{"formula": "wurtzite GaN", "sg": "P63mc, #186", "case": "complex of an arsenic-for-nitrogen substitution and a cadmium-for-gallium substitution (As_N–Cd_Ga), charge 0, spin 1/2, about Cs symmetry, nucleus: As with 3 Ga at 2.27 to 2.28 Å and 1 Cd at 2.47 Å, part of the defect and with the most spin", "xc": "HSE06", "remark": "the isotropic part lacks core polarization; in a test radical the isotropic part was over 25% off the all-electron value", "⁷⁵As hyperfine principal component A1 (ordered by increasing magnitude) [MHz]": -159, "⁷⁵As A-tensor principal value (second largest in magnitude) [MHz]": -160, "⁷⁵As hyperfine principal component Azz (largest in magnitude) [MHz]": 428}
{"formula": "t-Hf0.5Zr0.5O2 (101) slab in vacuum (P42/nmc, 3 cation layers)", "case": "indexed on a 3.6 × 3.6 × 5.2 Å cell, Hf and Zr in alternate planes, in-plane lattice relaxed, with areas as cut, bare", "xc": "HSE06 on r2SCAN+rVV10 geometries", "remark": "not checked against measurements; the k-mesh can miss a band edge", "depth of the bulk conduction band minimum below the higher of the two surface vacuum levels [eV]": 2.33, "depth of the bulk conduction band minimum below vacuum on the lower-vacuum-level side [eV]": 2.30}
{"formula": "α-quartz SiO2(0001) with 9.7 geminal silanols per nm² after substituting Cl for 9.7 OH per nm²", "case": "one impact of a neutral 25 eV Ar atom, incident along the normal, aimed at a point 0.1 Å from the highest Si atom, on a line that passes 1.31 Å from Cl 1.5 Å above the top and 0.10 Å from Si at the top, slab at 0 K, at the moment of the greatest force on the projectile", "xc": "RPBE on r2SCAN geometries", "remark": "not checked against measurements; one trajectory, not a mean", "PE vs. resting slab + distant projectile [eV]": 7.88}
{"formula": "Ge(100)-(2×1) with OH-Ge-Ge-H dimers, all oriented the same way along the row", "case": "reaction O-H* + Si2Cl6 → O-Si(SiCl3)Cl2* + HCl (first ligand exchange; SiCl3 = trichlorosilyl), 1.28 nm² cell", "xc": "RPBE//r2SCAN+rVV10", "remark": "not checked against measurements", "binding energy before reaction (negative if bound) [eV]": 0.74, "net reaction energy including product desorption, from separated reactants to separated products [eV]": 0.19, "product-complex energy relative to the separated reactants (products adsorbed, not yet desorbed) [eV]": 0.48, "E_des (product) [eV]": -0.28}
{"formula": "MoN", "sg": "Pnma, #62", "case": "calcium diffusing by the vacancy mechanism, on Mo's site, paired with a vacancy of Mo, axes b < c < a", "xc": "RPBE on r2SCAN geometries", "remark": "the same calculation in r2SCAN missed its lab check; the perfect host can distort, which makes this less sure; a structure wasn't relaxed in its final electronic state", "diffusion activation energy at constant vacancy concentration [eV]": 2.42}
{"formula": "reaction HfCp(NH)Cl* → HfCp(NH)* + Cl* on Hf/N-terminated HfN(100)", "xc": "rev-vdW-DF2", "remark": "this method puts whole depositions too far uphill", "ΔE_rxn (species adsorbed separately) [eV]": 0.30}
{"formula": "h-BN", "sg": "P63/mmc", "case": "N on B's site next to N on B's site, at the measured lattice, charge -1, spin 1/2, about C1 symmetry", "xc": "PBEsol on HSE06 geometries", "remark": "a lower, rearranged state exists", "total boron spin population [electrons]": 0.20, "total nitrogen spin population [electrons]": 0.80}
{"formula": "Ga2O3 (amorphous)", "case": "O atom (bonded to 3 Ga at 1.89 to 1.95 Å), defect-free, quenched sample 8", "xc": "r2SCAN with semicore states", "remark": "such values missed their lab check; a learned potential made the glass", "¹⁷O quadrupole coupling C_Q (eQV_zz/h) [MHz]": 5.87}
{"formula": "A-type La2O3", "case": "yttrium-for-lanthanum substitution (Y_La), charge -1, spin 1/2, about Cs symmetry, nucleus: La with 7 O at 2.32 to 2.75 Å, 3.87 Å from the atom with the most spin", "xc": "HSE06", "remark": "hardly checked against measurements for such a metal; the defect's images may have set the spin's place; the orbital term is left out, and may be large; the isotropic part lacks core polarization", "principal ¹³⁹La hyperfine coupling of smallest magnitude [MHz]": 14.1, "principal ¹³⁹La hyperfine coupling of second-largest magnitude [MHz]": 14.5, "principal ¹³⁹La hyperfine coupling of largest magnitude [MHz]": 15.4}
{"formula": "amorphous Ga-Zn-O with Ga:Zn = 2:1", "case": "O atom (bonded to 3 Ga; 2.60 Å from the defect) at an O vacancy with one H 3.0 Å away (charge -1; as H on metal; the missing O was bonded to 2 Ga and 2 Zn; the metals nearest to the vacant site are Ga at 1.1 Å, Ga at 1.7 Å, Zn at 2.5 Å, Ga at 3.2 Å and Zn at 3.4 Å)", "xc": "LAK on r2SCAN geometries", "remark": "such values missed their lab check; a learned potential made the glass; metals trap two of the electrons; includes a lasting rearrangement of the glass", "¹⁷O quadrupole coupling C_Q (eQV_zz/h) [MHz]": 4.93}
{"formula": "aqueous [WO(C2H3O2)(OH)2(H2O)2]", "case": "octahedral, doublet, ligand bound by 1 carboxyl O; ligand, in any protonation state: acetate", "xc": "ωB97M-V/SMD//B3LYP-D4 with 12 explicit outer waters", "total IAO charge on the outer water molecules [e]": 0.05}
{"formula": "monoclinic HfO2", "sg": "P21/c, #14", "case": "complex of a carbon-for-oxygen substitution and a tungsten-for-hafnium substitution (C_O–W_Hf), in its lowest form at each charge", "xc": "DD-r2SCAN", "remark": "not checked against measurements", "relaxation volume ΔV_rel of the -1 charge state, Fermi energy at the valence band edge [Å^3]": 4.7, "V_rel (q = -1, EF = CBM) [Å^3]": 3.4}